DFT results

A Zn atom (bonded to 5 O; 2.37 Å from the defect) at interstitial H (charge +1; as a hydroxyl; nearest metals Zn at 2.3 Å, Zn at 2.4 Å, Zn at 2.4 Å, Zn at 2.5 Å and Zn at 2.9 Å) in In-Zn-O in the amorphous phase (In:Zn at. ratio 1:5) was studied in HSE06 on r2SCAN geometries (remark: such values missed their lab check; a learned potential made the glass; includes a lasting rearrangement of the glass), where its nuclear quadrupole coupling constant C_Q of ⁶⁷Zn equals 20.2 MHz.

A Zn atom (bonded to 4 O at 1.95 to 2.00 Å) (the lower in coupling of 2 such) in In-Zn-O in the amorphous phase (In:Zn at. ratio 1:2) (pristine, quenched model 1) was studied in r2SCAN (remark: such values missed their lab check; a learned potential made the glass), where its nuclear quadrupole coupling constant C_Q of ⁶⁷Zn equals -13.4 MHz and its EFG asymmetry parameter η equals 0.42.